Computed values

polar o-phase (Pca21) ZrO2 (111) film with 6 layers of metal ions and vacuum on both sides, polar c direction, each 92 Å² 1×2 cell carrying 2 OH⁻ on its positive polar surface and as many H⁺ on its negative one, with 1 Si in place of Zr in the outermost cation plane on the positive side by r2SCAN+rVV10 (remark: not checked against measurements; includes a lasting rearrangement of the host) => effective coordination number averaged over Si sites 4.0, mean Si–ligand bond length 1.640 angstrom, mean Si Bader charge 3.19 e, change in bond vectors far from the dopant atoms (mean) 0.01 angstrom